First-principles data

According to r²SCAN+rVV10, a slab of Pca2_1 Hf0.5Zr0.5O2(111) in contact on both sides with the (111) surface of short-circuited iridium electrodes (6 cation planes thick, ordered alloy, fcc Ir strained to fit the film, abrupt single-domain model, polarization counted from cubic fluorite, with 1/2 O added and 1/2 H added for each outermost cation at its top interface, polarized toward the top interface, at the interface that the polarization points toward) (remark: not checked against measurements; the film reconstructed here) has a greatest height of the film's O beyond its outermost cations of 1.28 Å.
According to r²SCAN+rVV10, a ferroelectric Pca2_1 Hf0.5Zr0.5O2(001) film sandwiched between O-terminated RuO2(100) electrodes under short-circuit conditions (8 cation planes thick, ordered alloy, rutile RuO2 strained to fit the film, abrupt single-domain model, polarization counted from cubic fluorite, with 1/2 O added and 1/2 H added for each outermost cation at its top interface, polarized toward the top interface, at the interface that the polarization points toward) (remark: not checked against measurements; the film reconstructed here) has a greatest height of the film's O beyond its outermost cations of 1.43 Å.